Computed values

Q: What does HSE06@PBE give for InGaAlP$_3$ (space group P3m1)?
A: The theoretical smallest direct gap is 1.785 eV.